crystal	system	functional	remark	result
amorphous HfO2 with 6.7 OH/nm²	reaction Mo(PhEt)2 → Mo(PhEt)* + PhEt (Mo(PhEt)2 = bis(ethylbenzene)molybdenum), 1.19 nm² cell, gas at 10 Pa	transition-state theory on r2SCAN+rVV10	this method missed its lab check on sticking probabilities; a lower path may exist; an approximate top, which may be no true saddle; crowded by its periodic images; its electronic state is in doubt; one patch of a glass that a learned potential made; the saddle covers only part of the step; with estimated vibrations	log10 of the net rate per site in s⁻¹, ignoring competing reactions (150 °C) -12.7; log10 of the net rate per site in s⁻¹, ignoring competing reactions (250 °C) -9.4; log10 of the net rate per site in s⁻¹, ignoring competing reactions (350 °C) -8.2; log10 of the net rate per site in s⁻¹, ignoring competing reactions (450 °C) -7.3
pristine (100) surface of TiN	reaction MoO2(acac)2 → C10H13MoO6* + H* (by C-H scission, on the surface's metal atoms; MoO2(acac)2 = bis(acetylacetonato)dioxomolybdenum), 1.78 nm² cell	rev-vdW-DF2//r2SCAN+rVV10	r2SCAN+rVV10 missed its lab check on barriers; crowded by its periodic images	transition-state energy (relative to the separated reactants) -3.39 eV